Calculated properties

NaTlAg2Cl4 (Pmmm) / r2SCAN / magnetic moment: 0.00 μB/atom
ZrSi (Fm-3m) / r2SCAN+rVV10 / magnetic moment: 0.00 μB/atom
TlAgSe (Pnma) / r2SCAN / magnetic moment: 0.00 μB/atom
Y3Fe2Ge3 (Cmcm) / r2SCAN / magnetic moment: 0.00 μB/atom
1T-GeI2 / rev-vdW-DF2 / magnetic moment: 0.00 μB/atom
SrMg3Zn (P4/nmm) / PBEsol / magnetic moment: 0.00 μB/atom
CsCdAsO4 (Cc) / r2SCAN / magnetic moment: 0.00 μB/atom
GdMnNiB6 (Imm2) / r2SCAN / magnetic moment: 0.56 μB/atom
Na2Ag2I (R-3m) / r2SCAN+rVV10 / magnetic moment: 0.00 μB/atom
ScZr3Cd4 (I4/mmm) / PBE / magnetic moment: 0.00 μB/atom
CuAl2AsSe2 (I-4m2) / HSE06 / magnetic moment: 0.00 μB/atom
Li2MgF4 (Cmmm) / r2SCAN+U / magnetic moment: 0.00 μB/atom
MnCrN2 (P4/mmm) / r2SCAN / magnetic moment: 0.00 μB/atom
Cu3NbTeSe3 (R3m) / r2SCAN / magnetic moment: 0.00 μB/atom
InCrO3 (R3c) / r2SCAN+U+rVV10 (remark: the magnetic order is undecided) / magnetic moment: 0.60 μB/atom
rock-salt AgI / r2SCAN+rVV10 / magnetic moment: 0.00 μB/atom